trigonal Al3B5N8 (P3m1) by DFT-r2SCAN → density of states within about 0.4 eV of the Fermi level 0.163 states/eV per atom
In2Al4As4BiP (P3m1), at 3 GPa by DFT-PBEsol → density of states within about 0.4 eV of the Fermi level 0.152 states/eV per atom